Calculated properties

The neutral H interstitial in Ti2TaAl9 intermetallic (space group #69) (36-site supercell, all Δμ = 0 relative to the elemental phases) was studied in PET-MAD-S 1.6 (machine-learned potential), where its formation energy equals 0.37 eV.
A neutral Ru-site vacancy in Nb2MoRu intermetallic (space group #225) (32-site supercell, all Δμ = 0 relative to the elemental phases) was studied in r2SCAN, where its formation energy equals 3.19 eV.